Computed values

Task: estimate the r2SCAN meta-GGA result for BeAlH5 (P21).
Answer: average Bader volume of Be 2.1 Å³, average Bader volume of Al 4.4 Å³ and average Bader volume of H 10.9 Å³

Task: estimate the r2SCAN meta-GGA result for Ca3Ga2Si (Pnma).
Answer: average Bader volume of Ca 16.3 Å³, average Bader volume of Ga 38.3 Å³ and average Bader volume of Si 29.6 Å³

Q: What does r²SCAN+U give for Fr3UBr6 (P21/c)?
A: The average Bader volume of Fr is 46.6 Å³, the average Bader volume of U is 22.9 Å³ and the average Bader volume of Br is 46.2 Å³.

Task: estimate the r²SCAN+U result for Li2CrCl4 (C2/m).
Answer: average Bader volume of Li 3.8 Å³, average Bader volume of Cr 11.4 Å³ and average Bader volume of Cl 29.8 Å³

Task: estimate the r2SCAN meta-GGA result for TaCo (P63/mmc).
Answer: average Bader volume of Ta 14.7 Å³ and average Bader volume of Co 13.1 Å³

Task: estimate the r²SCAN+rVV10 result for BaLa2Se4 (Cmcm).
Answer: average Bader volume of Ba 28.1 Å³, average Bader volume of La 22.2 Å³ and average Bader volume of Se 38.6 Å³

Task: estimate the r²SCAN+rVV10 result for TlAtBr2 (R-3m).
Answer: average Bader volume of Tl 33.1 Å³, average Bader volume of At 55.1 Å³ and average Bader volume of Br 40.4 Å³

Task: estimate the r2SCAN meta-GGA result for A15 Mo3Al (Pm-3n).
Answer: average Bader volume of Mo 17.3 Å³ and average Bader volume of Al 8.7 Å³

Task: estimate the r²SCAN+rVV10 result for BaSn6Bi2 (C2/m).
Answer: average Bader volume of Ba 27.9 Å³, average Bader volume of Sn 30.5 Å³ and average Bader volume of Bi 35.9 Å³

Task: estimate the r2SCAN meta-GGA result for Ti2Ge (P4/nmm).
Answer: average Bader volume of Ti 12.3 Å³ and average Bader volume of Ge 24.5 Å³

Task: estimate the r2SCAN meta-GGA result for Y3Rh8Pt (R-3m).
Answer: average Bader volume of Y 14.6 Å³, average Bader volume of Rh 17.7 Å³ and average Bader volume of Pt 21.6 Å³

Task: estimate the r2SCAN meta-GGA result for Ta3Ru4Ge (Pmmm).
Answer: average Bader volume of Ta 13.1 Å³, average Bader volume of Ru 17.1 Å³ and average Bader volume of Ge 14.0 Å³

Task: estimate the r2SCAN meta-GGA result for Ta2CrMn (Fm-3m).
Answer: average Bader volume of Ta 15.3 Å³, average Bader volume of Cr 13.0 Å³ and average Bader volume of Mn 14.1 Å³

Task: estimate the r²SCAN+rVV10 result for C20H22N4O6S2 (P-1).
Answer: average Bader volume of C 9.6 Å³, average Bader volume of H 6.0 Å³, average Bader volume of O 18.2 Å³, average Bader volume of N 13.4 Å³ and average Bader volume of S 17.1 Å³

Q: What does r²SCAN+U give for SrMo2O2(P2O7)2 (P21/c)?
A: The average Bader volume of Sr is 17.6 Å³, the average Bader volume of Mo is 9.7 Å³, the average Bader volume of P is 2.8 Å³ and the average Bader volume of O is 15.4 Å³.

Q: What does r²SCAN+rVV10 give for C18H14O (P-1)?
A: The average Bader volume of C is 10.5 Å³, the average Bader volume of H is 6.8 Å³ and the average Bader volume of O is 18.2 Å³.

Q: What does r2SCAN meta-GGA give for Ca2(Cl2)(SO4)2 (C2/m)?
A: The average Bader volume of Ca is 12.8 Å³, the average Bader volume of S is 3.4 Å³, the average Bader volume of Cl is 27.8 Å³ and the average Bader volume of O is 16.4 Å³.

Q: What does r2SCAN meta-GGA give for VNi2Pt2 (C2/c)?
A: The average Bader volume of V is 8.9 Å³, the average Bader volume of Ni is 10.7 Å³ and the average Bader volume of Pt is 17.0 Å³.

Task: estimate the r²SCAN+U+rVV10 result for KCdCo2Cl8 (P-1).
Answer: average Bader volume of K 23.2 Å³, average Bader volume of Cd 15.7 Å³, average Bader volume of Co 12.1 Å³ and average Bader volume of Cl 29.5 Å³